DFT results

rev-vdW-DF2 gives the reaction Ru(cod)(CO)3* → Ru(cyclo[CCH2CH2CHCHCH2CH2CH])(CO)3* + H* on Ru(0001) (cod: 1,5-cyclooctadiene) (remark: this method missed its lab check; a ligand is bound by another atom than usual) a barrier height from the adsorbed reactant to the transition state of 0.36 eV.
r2SCAN+rVV10//rev-vdW-DF2 predicts that the dissociation step *COH → *OH + *C on the (110) facet of Mo (remark: the same calculation in rev-vdW-DF2 missed its lab check) has a barrier height from the adsorbed reactant to the transition state of 0.76 eV.